initially bare α-MoO3(010), after replacing 0.8 O per nm² by S, 1.29 nm² surface cell by r²SCAN+rVV10 (remark: from a provisional projection; the slab may be too thin) => average ICOHP of the S-Mo bonds for added S coordinated to 1 Mo -8.02 eV, mean ICOBI per S–Mo bond, added S with 1 Mo neighbors 2.06